Calculated properties

GGA-PBEsol gives a neutral Se vacancy in Cd4SeTe3 [P-4m2] (32-atom cell) an average nearest-neighbor outward relaxation at the defect site of 0.004 Å and a maximum host-atom displacement of 0.787 Å.

r2SCAN meta-GGA gives a neutral In-on-Te antisite (next to 2 Bi and 4 In) in In3BiTe4 [I4/mmm] (32-atom cell) an average nearest-neighbor outward relaxation at the defect site of -0.078 Å and a maximum host-atom displacement of 0.128 Å.

GGA-PBEsol predicts that the neutral iridium vacancy in cubic MnIr₃ [Pm-3m, cubic] (periodic cell with 32 atoms) has an average nearest-neighbor outward relaxation at the defect site of -0.021 Å and a maximum host-atom displacement of 0.022 Å.

r2SCAN meta-GGA gives the neutral barium vacancy (site 1 of 2) in orthorhombic Ba₄MnTaO₈ [Cmmm, orthorhombic] (periodic cell with 28 atoms) an average nearest-neighbor outward relaxation at the defect site of 0.115 Å and a maximum host-atom displacement of 0.215 Å.

r2SCAN meta-GGA predicts that the neutral ruthenium vacancy (14-fold site) in hexagonal Ru₅Si₃ [P6₃/mcm, hexagonal] (periodic cell with 32 atoms) has an average nearest-neighbor outward relaxation at the defect site of -0.059 Å and a maximum host-atom displacement of 0.111 Å.

r2SCAN+D3(BJ) gives the neutral selenium vacancy (site 3 of 5) in trigonal ZrTi₄Se₁₀ [P-3m1, trigonal] (periodic cell with 45 atoms) an average nearest-neighbor outward relaxation at the defect site of 0.326 Å and a maximum host-atom displacement of 0.354 Å.

r2SCAN meta-GGA predicts that neutral antisite copper on the platinum sublattice (site 1 of 4) in monoclinic Pt₂Cu₃ [Pm, monoclinic] (periodic cell with 30 atoms) has an average nearest-neighbor outward relaxation at the defect site of -0.032 Å and a maximum host-atom displacement of 0.050 Å.

r2SCAN meta-GGA predicts that a neutral Fe vacancy (site 3 of 4) in Fe7Co [R-3m] (32-atom cell) has an average nearest-neighbor outward relaxation at the defect site of -0.109 Å and a maximum host-atom displacement of 0.117 Å.

GGA-PBEsol predicts that the neutral platinum vacancy (site 1 of 5) in tetragonal Pt₉NiSi₅ [I-4m2, tetragonal] (periodic cell with 30 atoms) has an average nearest-neighbor outward relaxation at the defect site of -0.032 Å and a maximum host-atom displacement of 0.064 Å.

r2SCAN meta-GGA predicts that neutral antisite bismuth on the rhodium sublattice in monoclinic RhPt₂Bi₄ [C2/m, monoclinic] (periodic cell with 28 atoms) has an average nearest-neighbor outward relaxation at the defect site of 0.201 Å and a maximum host-atom displacement of 0.258 Å.

r2SCAN meta-GGA predicts that the neutral niobium vacancy in cubic TaNb₃C₄ [Pm-3m, cubic] (periodic cell with 32 atoms) has an average nearest-neighbor outward relaxation at the defect site of 0.021 Å and a maximum host-atom displacement of 0.073 Å.

HSE06 hybrid DFT gives a neutral Br vacancy (6-fold site) in K4GaBr5 [I4] (30-atom cell) an average nearest-neighbor outward relaxation at the defect site of -0.019 Å and a maximum host-atom displacement of 0.571 Å.

r2SCAN meta-GGA gives the neutral germanium vacancy (12-fold site) in tetragonal Sc₁₀Ge₄N₃ [I4/mmm, tetragonal] (periodic cell with 34 atoms) an average nearest-neighbor outward relaxation at the defect site of 0.032 Å and a maximum host-atom displacement of 0.052 Å.

r2SCAN meta-GGA gives the neutral platinum vacancy (site 3 of 5) in tetragonal NbMnPt₁₄ [P4/mmm, tetragonal] (periodic cell with 32 atoms) an average nearest-neighbor outward relaxation at the defect site of -0.041 Å and a maximum host-atom displacement of 0.080 Å.

r2SCAN meta-GGA gives a neutral Si vacancy (site 6 of 8) in Si8Ge5Sn3 [P1] (32-atom cell) an average nearest-neighbor outward relaxation at the defect site of -0.455 Å and a maximum host-atom displacement of 2.047 Å.

r2SCAN meta-GGA gives a neutral Se vacancy (site 2 of 3) in Ba2TiSe4 [P21/m] (28-atom cell) an average nearest-neighbor outward relaxation at the defect site of -0.037 Å and a maximum host-atom displacement of 0.361 Å.

r2SCAN meta-GGA gives neutral antisite silver on the copper sublattice (next to 2 Ag, 6 Cu and 4 Pd) in tetragonal Pd₂AgCu₅ [I4/mmm, tetragonal] (periodic cell with 32 atoms) an average nearest-neighbor outward relaxation at the defect site of 0.050 Å and a maximum host-atom displacement of 0.072 Å.

r2SCAN meta-GGA gives the neutral iron vacancy in hexagonal Ta₂RuFe₃ [P6₃/mmc, hexagonal] (periodic cell with 36 atoms) an average nearest-neighbor outward relaxation at the defect site of -0.039 Å and a maximum host-atom displacement of 0.178 Å.

GGA-PBEsol gives the neutral barium vacancy (site 2 of 2) in monoclinic Ba₂CN₂BrI [Cm, monoclinic] (periodic cell with 28 atoms) an average nearest-neighbor outward relaxation at the defect site of 0.616 Å and a maximum host-atom displacement of 0.946 Å.

r2SCAN meta-GGA predicts that the neutral lanthanum vacancy in tetragonal LaZnAl₂Si [I4mm, tetragonal] (periodic cell with 25 atoms) has an average nearest-neighbor outward relaxation at the defect site of -0.019 Å and a maximum host-atom displacement of 0.038 Å.

r2SCAN meta-GGA predicts that neutral antisite antimony on the phosphorus sublattice (site 2 of 3) in monoclinic Ga₇P₃As₂Sb₂ [Cm, monoclinic] (periodic cell with 42 atoms) has an average nearest-neighbor outward relaxation at the defect site of 0.193 Å and a maximum host-atom displacement of 0.259 Å.

r2SCAN meta-GGA predicts that the neutral silver vacancy in cubic Sc₂PdAg [Fm-3m, cubic] (periodic cell with 32 atoms) has an average nearest-neighbor outward relaxation at the defect site of -0.083 Å and a maximum host-atom displacement of 0.083 Å.

r2SCAN meta-GGA gives the neutral ruthenium vacancy in tetragonal Ti₂Ru [P4/mmm, tetragonal] (periodic cell with 24 atoms) an average nearest-neighbor outward relaxation at the defect site of -0.036 Å and a maximum host-atom displacement of 0.068 Å.

r2SCAN meta-GGA gives the neutral nitrogen vacancy (site 14 of 16) in triclinic Si₅Ge₇N₁₆ [P1, triclinic] (periodic cell with 28 atoms) an average nearest-neighbor outward relaxation at the defect site of -0.078 Å and a maximum host-atom displacement of 0.263 Å.

r2SCAN meta-GGA gives the neutral platinum vacancy in tetragonal BaPtIn₅ [P4/mmm, tetragonal] (periodic cell with 28 atoms) an average nearest-neighbor outward relaxation at the defect site of -0.059 Å and a maximum host-atom displacement of 0.059 Å.

r2SCAN meta-GGA gives neutral antisite silicon on the magnesium sublattice in tetragonal MgLaAgSi₂ [I-4m2, tetragonal] (periodic cell with 25 atoms) an average nearest-neighbor outward relaxation at the defect site of -0.141 Å and a maximum host-atom displacement of 0.149 Å.

r2SCAN meta-GGA gives a neutral Cd vacancy (site 1 of 2) in Cd2Zn3Te5 [R3m] (40-atom cell) an average nearest-neighbor outward relaxation at the defect site of -0.262 Å and a maximum host-atom displacement of 0.270 Å.

r2SCAN meta-GGA predicts that the neutral sulfur vacancy in tetragonal Sr₂Sc₂Bi₂S [I4/mmm, tetragonal] (periodic cell with 35 atoms) has an average nearest-neighbor outward relaxation at the defect site of -0.147 Å and a maximum host-atom displacement of 0.148 Å.

r2SCAN meta-GGA predicts that the neutral lanthanum vacancy in tetragonal LaNi₄Zn₂ [I4/mmm, tetragonal] (periodic cell with 28 atoms) has an average nearest-neighbor outward relaxation at the defect site of -0.100 Å and a maximum host-atom displacement of 0.374 Å.

r2SCAN meta-GGA gives the neutral zinc vacancy in orthorhombic Ag₄Zn₃ [Cmmm, orthorhombic] (periodic cell with 28 atoms) (remark: doubtful: the result may have an error that comes from the set-up or the analysis) an average nearest-neighbor outward relaxation at the defect site of -0.159 Å.

r2SCAN meta-GGA predicts that neutral antisite magnesium on the palladium sublattice in orthorhombic MgPdCuO₄ [Imma, orthorhombic] (periodic cell with 28 atoms) has an average nearest-neighbor outward relaxation at the defect site of 0.059 Å and a maximum host-atom displacement of 0.231 Å.

r2SCAN+D3(BJ) gives neutral antisite tellurium on the platinum sublattice (next to 3 S and 3 Se) in trigonal Pt₃S₂Se₂Te₂ [P3m1, trigonal] (periodic cell with 36 atoms) an average nearest-neighbor outward relaxation at the defect site of 0.225 Å and a maximum host-atom displacement of 0.281 Å.